Calculations on the reaction MoH* + H* → Mo* + H2* on Si-terminated tetragonal MoSi2(112) with RPBE//rev-vdW-DF2 (remark: this method puts whole depositions too far uphill) yield a reaction energy with each species adsorbed separately of 0.80 eV.
With r2SCAN+rVV10, we obtain for the reaction AlMe2(OiPr) → C5H12AlO* + H* (by C-H scission; AlMe2(OiPr) = isopropoxodimethylaluminium) on Cu(111) (clean surface) (surface cell area 0.88 nm²) (remark: not checked against measurements) a reaction energy to the adsorbed products, relative to the separated reactants of -0.97 eV.
Calculations on the reaction acac* + HI* → Hacac* + I* on Ni(111) (Hacac: acetylacetone (enol), acac: acetylacetonate) with optB88-vdW//rev-vdW-DF2 (remark: not checked against measurements) yield a reaction energy with each species adsorbed separately of -1.51 eV.
With optB88-vdW//rev-vdW-DF2, we obtain for NO_ads → N_ads + O_ads on the (0001) surface of cobalt (remark: not checked against measurements) a reaction energy with each species adsorbed separately of -1.66 eV.
Calculations on H–I bond scission of HI* to H* + I* over the Al/Co termination of CoAl(110) with optB88-vdW//rev-vdW-DF2 (remark: not checked against measurements) yield a reaction energy with each species adsorbed separately of -2.19 eV.
Calculations on the reaction SiCl3CH3* → CH3* + SiCl3* on Ni/Si-terminated NiSi(111) with optB88-vdW//rev-vdW-DF2 (remark: not checked against measurements) yield a reaction energy with each species adsorbed separately of -1.16 eV.
Calculations on the decomposition of surface-bound CH3CH2CH2CH3 to surface-bound CH3CH2CH2CH2 and hydrogen adatom on Ru(0001) with optB88-vdW//rev-vdW-DF2 (remark: not checked against measurements) yield a reaction energy with each species adsorbed separately of -0.06 eV.
Calculations on the reaction HCl* → Cl* + H* on Si-terminated C49-TiSi2(021) (axes a < c < b) with optB88-vdW//rev-vdW-DF2 (remark: not checked against measurements) yield a reaction energy with each species adsorbed separately of -1.63 eV.
With r2SCAN+rVV10//rev-vdW-DF2, we obtain for the reaction SiC* → C* + Si* on Ni-terminated δ-Ni2Si(100) (axes b < a < c) (remark: not checked against measurements; the surface itself rearranges) a reaction energy with each species adsorbed separately of -0.05 eV.
With rev-vdW-DF2, we obtain for the reaction Ti(CH3CH(CH3)O)2(NH2)* + H* → Ti(CH3CH(CH3)O)(NH2)* + CH3CH(CH3)OH* on N/Ti-terminated TiN(100) (remark: this method puts whole depositions too far uphill) a reaction energy with each species adsorbed separately of 1.14 eV.
Calculations on the CHCHC(O)CHCHCCH* fragmentation step giving CHCHC(O)CHCHC* + CH* on an Mo(110) slab with r2SCAN+rVV10//rev-vdW-DF2 (remark: not checked against measurements) yield a reaction energy with each species adsorbed separately of -0.60 eV.
Calculations on the reaction O-[C4H12NSi]* + HfCp2Me2 → O-Hf(C5H5)2Me* + [C4H12NSi]Me (HfCp2Me2 = bis(cyclopentadienyl)dimethylhafnium) at a full inhibitor layer of bis(dimethylamino)dimethylsilane (bound by SiMe2(NMe2)2 + H* → SiC4H12N* + C2H7N; 2.1 per nm²), less one molecule per cell, on amorphous SiO2 with 4.1 OH per nm² (1.45 nm² cell) with optB88-vdW//r2SCAN+rVV10 (remark: not checked against measurements; one patch of a glass that a learned potential made; the reference layer relaxed to a lower form; the slab has a lower form) yield a reaction energy to the adsorbed products, relative to the separated reactants of -0.65 eV and a ΔE, separated reactants → separated products of -0.36 eV.
Calculations on the reaction Ta-N + H2O → Ta-OH + H-N of one molecule with one Ta-N bond in Ta3N5 glass (attack at the Ta of one TaN5 unit, on a typical 2.09 Å bond whose leaving N is shared by 4 Ta at 97°, 99° and 148° to it) with rev-vdW-DF2 on r2SCAN+rVV10 geometries (remark: the same calculation in r2SCAN+rVV10 missed its lab check on reaction energies; a learned potential made the glass; other bonds change too; the search is unsure in glasses with a metal; the attacked bond doesn't fully break) yield a reaction energy ΔE referenced to the isolated molecule and the bare glass, negative if favorable of 0.15 eV.
With rev-vdW-DF2//r2SCAN+rVV10, we obtain for the reaction O-H* + Ru(EtCp)2 → O-Ru(EtCp)* + EtCpH (Ru(EtCp)2 = bis(ethylcyclopentadienyl)ruthenium) at a full inhibitor layer of 3-hexyne (bound by hexyne + H* → C6H11*; 2.5 per nm²), less one molecule per cell, on amorphous HfO2 film surface with an areal OH density of 6.7/nm² (surface cell area 1.19 nm²) (remark: not checked against measurements; one patch of a glass that a learned potential made) a reaction energy to the adsorbed products, relative to the separated reactants of 1.49 eV and a ΔE, separated reactants → separated products of 1.94 eV.
With rev-vdW-DF2, we obtain for the reaction WCl2* → WCl* + Cl* on W(110) (remark: this method puts whole depositions too far uphill) a reaction energy with each species adsorbed separately of 0.08 eV.
Calculations on the reaction O-H* + TiCl4 → O-TiCl3* + HCl on Cu2O(100) with 5.6 bridging OH per nm² (a model of copper's native oxide) (1.43 nm² cell) with optB88-vdW//r2SCAN+rVV10 (remark: not checked against measurements; other bonds change too) yield a reaction energy to the adsorbed products, relative to the separated reactants of -1.37 eV, a ΔE, separated reactants → separated products of -0.83 eV and an energy cost of desorbing the volatile by-product of 0.54 eV.